Simulation summary

SevenNet-0 (machine-learned potential) run on hexagonal B2NP in No. 187 (remark: doubtful: it includes the strain energy of another functional's geometry) finished: ΔHf = 0.20 eV per atom